First-principles data

At the DFT-PBEsol level, tetragonal Cu$_{4}$O$_{3}$(O$_{2}$) (space group #115) shows a calculated band gap E$_{g}$ of 0.00 eV.
According to DFT-r2SCAN, a (001)-oriented surface of tetragonal La$_{3}$Ni$_{8}$P$_{8}$ (space group #123) (remark: on (001), nearest to P) has a r2SCAN activation energy for H$_{2}$S dissociation from the gas phase of 0.33 eV, a ΔE‡_diss(H$_{2}$S*, r²SCAN) of 0.44 eV and a r2SCAN saddle-point energy for H$_{2}$S dissociation of 0.33 eV.